Calculations on NaBaP in #189 with HSE06 yield a calculated band gap of 1.56 eV.